## Cu3Al in Pmmn, Zn substituting for Al, 12.5% Zn
PBE results
lattice parameter along the a axis: 4.234 Å
b-axis length: 5.218 Å
c lattice constant: 4.511 Å
⟨d_NN⟩ (dopant site, 12-fold coordination): 2.607 Å
relative change in volume per atom: -0.144 %

## zinc silicate in Pbam
SevenNet-0 (machine-learned potential) results
shear modulus (VRH average): 53.33 GPa
E_Hill: 143.3 GPa

## Te3Se in Im-3m
r²SCAN results
remark: doubtful: the cell and its end members may not have kept one structure
alloy formation energy referenced to the Pm-3m phases of tellurium and selenium: 9.201 meV/atom

## WMo3S5Se3 in Pm
HSE06 results
computed E_gap: 1.29 eV

## nickel(III) oxide in R-3c, (0001) facet, 6.6 Å thick layer
PBE results
E_vac − E_CBM: 5.26 eV

## Mg2SnSiN4 in I-4
PET-OMat-S (machine-learned potential) results
lowest q = 0 optical phonon frequency ν_opt (minus sign if imaginary): 220.5 cm-1

## MgSnO2 in P21/m, (010) surface, 5.3 Å film
PBEsol results
computed minimum direct energy gap: 1.477 eV

## YScSi2O7 in C2, V_Si^× center, supercell size: 33 atoms, reference: pure elements
LDA results
formation enthalpy: 13.94 eV

## MoSeTe in R3m, two-dimensional (2D) nanosheet, 2-layer-thick film
HSE06@PBE results
computed minimum direct energy gap: 1.475 eV

## Bi2Sb2Se3Te3 in Cm
SevenNet-0+D3(BJ) (machine-learned potential) results
V/N: 29.8 Å^3/atom

## silver metagermanate in Pmmn, (100) facet, 9.1 Å thick layer
PET-OMAD-S (machine-learned potential) results
surface energy: 0.62 J/m^2

## HfVS4 in P2/m, two-dimensional (2D) nanosheet, 2-layer-thick film
PBE results
total magnetic moment per atom: 0.17 μ_B/atom